Calculated properties

HSE06 run on AlB2-type B2Mg finished: density of states within about 0.4 eV of the Fermi level = 0.179 states/eV per atom
HSE06 run on Ge4HfNi6 (space group P-6m2), Au_Ni (11-fold site), 1 in every 18 substituted finished: density of states within about 0.4 eV of the Fermi level = 0.343 states/eV per atom
optB88-vdW run on Ca3Ga2InZn9 (space group Fmm2) finished: density of states within about 0.4 eV of the Fermi level = 0.405 states/eV per atom
r²SCAN run on GeLa2Ni4Sb3 (space group P-4m2), As_Sb (4-fold site), 1 in every 12 substituted finished: density of states within about 0.4 eV of the Fermi level = 0.518 states/eV per atom